Crystal	Space group	Functional	Remark	Enthalpy of formation [eV per atom]	lab value
Y2Sc2GaN5	C2/m, monoclinic	DFT (PBEsol)	-	-1.52	-
rock-salt CrN	Fm-3m	DFT (r2SCAN)	not the ground state; doubtful	-0.75	formation enthalpy = -29.8 kcal/mol (298 K)
V6PtPd	P4/mmm, tetragonal	DFT (PBEsol)	doubtful: it includes the strain energy of another functional's geometry	-0.17	-
ordered InP0.25As0.75	I2_12_12_1, orthorhombic	PET-OMat-S (machine-learned potential)	-	-0.23	-
AlSi2O6	C222, orthorhombic	DFT (PBEsol)	-	-2.61	-
Li2V3InO8	C2/m, monoclinic	PBE+U	-	-2.37	-
IrAl2	P4/mmm	revPBE	doubtful: it includes the strain energy of another functional's geometry	-0.64	-
CoPtCu2	Pmmm, orthorhombic	SevenNet-0 (machine-learned potential)	doubtful: it relaxed to a cell whose proportions differ from the given one's by over 8%	0.00	-